DFT results

r2SCAN+U gives Be11CrO12 in P42/mmc a mass density of 3.30 g/cm3 and an E_hull (compound itself excluded from the hull) of 28 meV atom⁻¹. r2SCAN+rVV10 gives SmHgW₂O₈ in P2₁/c a mass density of 7.47 g/cm3 and an E_hull (compound itself excluded from the hull) of 32 meV atom⁻¹. r2SCAN+rVV10 gives K4Tl8La4SeS11 in Pm a mass density of 5.32 g/cm3, an E_hull (compound itself excluded from the hull) of 28 meV atom⁻¹ and an E_coh of 4.11 eV atom⁻¹. r2SCAN predicts that YAlTeO₆ in P312 has a mass density of 5.28 g/cm3, an E_hull (compound itself excluded from the hull) of -11 meV atom⁻¹ and an E_coh of 5.60 eV atom⁻¹. r2SCAN gives YZr5O12 in P1 a mass density of 5.77 g/cm3, an E_hull (compound itself excluded from the hull) of 87 meV atom⁻¹ and an E_coh of 7.29 eV atom⁻¹. rev-vdW-DF2 gives Hg5S4O14 in C2 a mass density of 5.77 g/cm3 and an E_hull (compound itself excluded from the hull) of 28 meV atom⁻¹. r2SCAN+D4 predicts that hexagonal HgO has a mass density of 10.95 g/cm3 and an E_hull (compound itself excluded from the hull) of -409 meV atom⁻¹. Experiment gives it a density of 11.14 g/cm³ (trigonal). r2SCAN+rVV10 gives Na2SeO4 in Fddd a mass density of 3.32 g/cm3, an E_hull (compound itself excluded from the hull) of -132 meV atom⁻¹ and an E_coh of 3.86 eV atom⁻¹. Measurements on Na2SeO4 (Fddd) find a density of 3.213 g/cm³ (orthorhombic). rev-vdW-DF2 predicts that Li₄(O₂)F₂ in P6₃/mmc has a mass density of 2.44 g/cm3 and an E_hull (compound itself excluded from the hull) of 29 meV atom⁻¹. r2SCAN+rVV10 predicts that NaBi₃Se₅ in C2/m has a mass density of 6.85 g/cm3, an E_hull (compound itself excluded from the hull) of 15 meV atom⁻¹ and an E_coh of 3.09 eV atom⁻¹. r2SCAN+D4 predicts that Te₃SeO₈ in P-1 has a mass density of 5.55 g/cm3 and an E_hull (compound itself excluded from the hull) of -5 meV atom⁻¹. r2SCAN predicts that CaAu₂O₆ in P4₂/mnm has a mass density of 7.91 g/cm3, an E_coh of 3.38 eV atom⁻¹ and a density of states at the Fermi level of 0.18 per eV per atom.